Calculated properties

When the band of the Si-O stretch of OH bonded to Si (mixed with the motion of the slab's own bonds; bend of OH bonded to Si; 2 modes per cell) at the reacting site before the step O-SiMe3* + ZnEt2 → O-ZnEt* + SiMe3Et (earlier: SiMe3(NMe2) binds at O-H and loses NMe2 as HNMe2) on (101) surface of α-cristobalite SiO$_{2}$ with 4.9 Q³ silanols/nm² (1.6 nm² surface cell) is calculated with r²SCAN+rVV10 (remark: not checked against measurements), the infrared intensity per cell for polarization perpendicular to the surface is 7.7 km/mol.